Computed values

Compound; Symmetry; Case; Functional; Remark; Phonon frequency at 50% thermal conductivity accumulation [THz]; Cutoff phonon mean free path for 50% accumulation of κ_lat [nm]
4H-SiC; P63mc; Mn on C's site, 4H polytype, quasi-cubic (k) C site, charge +2, 3 unpaired electrons, Mn relaxed off the site, like an interstitial beside a vacancy, no free-carrier scattering, 1e20 defects/cm³, 300 K, relaxation-time approximation; r2SCAN + T-matrix and Boltzmann transport; "this method missed its lab check on dopants that give free carriers; the defect's scattering is probably a little low; leaves out scattering by the defect's spin or reorientation"; 2.1; 2100